First-principles data

Calculations on the V_Si-Sn_Si complex in α-quartz SiO2 [#154] (spin-polarized, total moment 0 μB at charge state 0 and 1 μB at charge state -1) with r²SCAN (remark: a lower electronic state was found; the same atoms are lower as another defect; such energies were too low in their lab check) yield a vertical photoluminescence energy for electron capture at charge 0 of 1.59 eV, a vertical photoionization energy for electron emission from charge state -1 of 6.36 eV, an E_em^vert (h⁺ capture, initial q = -1) of 0.25 eV and a vertical optical transition energy for hole ionization at q = 0 of 5.02 eV.
With rev-vdW-DF2//r2SCAN+rVV10, we obtain for the reaction 1/2 S2(g) → S(surface) on bare Rh(111) following sulfur adsorption, 4.0 × 10¹⁴ cm⁻² S added (periodic surface cell, 0.75 nm² in area) (remark: r2SCAN+rVV10 missed its lab check; r2SCAN+rVV10's magnetism here may be an artefact) an integral reaction energy at this coverage, averaged from zero coverage of -3.08 eV and a ΔE_r averaged over the coverage interval starting at 1.3 nm⁻² and ending at this coverage of -3.05 eV.
With PBEsol on r2SCAN geometries, we obtain for vacancy-mediated lithium diffusion in RhAl [#221] (substitutional on the Al site, paired with V_Al) (remark: the same calculation in r2SCAN missed its lab check; may not be converged with the cell's size) an activation energy of diffusion at a fixed vacancy concentration of 2.41 eV.
With PBEsol, we obtain for an In adatom on Pd(111) a closest Pd separation at the diffusion saddle point (lowest-barrier hop) of 2.59 Å, a vertical distance above the clean surface's outermost atom at the saddle of the minimum-barrier hop of 2.13 Å, a net Bader charge at the saddle point of the lowest-energy hopping path of 0.55 e and a magnitude of the adatom's Hirshfeld spin moment at the transition state of the lowest-barrier hop of 0.00 Bohr magnetons.
Calculations on randomly distributed substitutional Sb on Al sites in Al3Sc [#221] (c = 2.9/100 per lattice site, or 4% relative to Al sites only) with PBEsol yield a typical d_NN(Sb–Sb) of 5.24 Å, a typical shortest Sb–Sc distance for each Sb atom of 2.88 Å, a typical shortest Sb–Al distance for each Sb atom of 2.92 Å, a typical d_NN(Sc–Sc) of 4.08 Å, a typical shortest Sc–Al distance for each Sc atom of 2.86 Å and a typical d_NN(Al–Al) of 2.84 Å.
Calculations on the band of the bend of OH bonded to Al and Hf (the higher in wavenumber of 2 such; one mode per cell) at the reacting site after the step O-H* + HfCl4 → O-HfCl3* + HCl on AlN(10-10) slab with a single H adsorbed on every top-layer N and a single OH on every top-layer Al (computational cell 0.9 nm² in area) with r2SCAN+rVV10 (remark: not checked against measurements; the product may have lower forms) yield an absolute IR intensity A per cell (E-field perpendicular to the surface) of 57 km/mol.
With PBEsol on HSE06 geometries, we obtain for the V_Sn-Ta_Sn complex in rutile SnO2 (charge -2, spin 1/2, about C1 symmetry, nucleus: Sn with 6 O at 2.02 to 2.08 Å, 2.07 Å from the atom with the most spin) (remark: the isotropic part lacks core polarization) an isotropic ¹¹⁹Sn hyperfine coupling constant A_iso of 252 MHz and an anisotropic part (A∥ − a)/2 of the ¹¹⁹Sn hyperfine interaction of 3.84 MHz.
Calculations on OH⁻-mediated Si–N bond scission in the SiBN model cluster SiF3-NHBH2 in water (explicit solvation by 3 further H2O, 1 mol dm⁻³ etchant, associative mechanism as an alternative to the lowest route found) with LC-ωPBE-D3(BJ)/SMD//B3LYP-D4 (remark: this method missed its lab check; ωB97M-V's Si-N barriers are far below those from measured etch rates) yield a Δ‡G at 25 °C (greatest increase from the reactants or any preceding local minimum) of 93.6 kJ/mol.
With r2SCAN ΔSCF, we obtain for an O atom (bonded to 1 Ti at 1.91 Å and 2 Zr at 2.01 to 2.13 Å; 2.5 Å from the defect's centre; 1.9 Å into the orthorhombic Hf0.5Zr0.5O2 from the electrode's outer plane that the polarization points away from) at interstitial O (1.5 Å into the orthorhombic Hf0.5Zr0.5O2 from the electrode's outer plane that the polarization points away from) in a stack of TiN(111)/Hf0.5Zr0.5O2 (orthorhombic)/TiN(111) + 5.6 O/nm² (remark: atoms' shifts narrowly missed their lab check; one small model of the interface; the oxide has a head-to-head domain wall; includes a wider rearrangement of the stack; atoms move off their sites) an O 1s CLS vs. the same atom with the defect absent of -0.89 eV.
Calculations on hydrogen interstitial defect in a-In-Hf-O, In/Hf = 5/1 (q = +1, O–H group with O–In = 2.16, 2.19, 2.62 Å and H···O = 1.87 Å to the next O) with r²SCAN (remark: a learned potential made the glass; this method's wavenumbers just missed their lab check) yield an O-H stretching vibration wavenumber without anharmonic correction of 3477 cm⁻¹, a d(O–H) of 0.977 Å and a H Bader charge of 0.58 e.
With binary-encounter-Bethe (BEB) theory on Hartree-Fock orbitals with an ωB97M-V threshold, we obtain for gaseous GaMe2(OiPr) (name: isopropoxodimethylgallium) (remark: not checked against measurements) a 10 eV total electron ionisation (EI) cross-section of 0.0571 Å².
With DD-PBE0 on HSE06 geometries, we obtain for a Tc_Ti center in rutile TiO2 (charge +2, spin 1/2, about C2 symmetry, nucleus: Tc with 6 O at 1.74 to 2.12 Å, part of the defect and with the most spin) (remark: transition-metal guests' couplings missed their lab check; the orbital term is left out, and may be large) a technetium-99 anisotropic hyperfine coupling b (A∥ = a + 2b) of -136 MHz.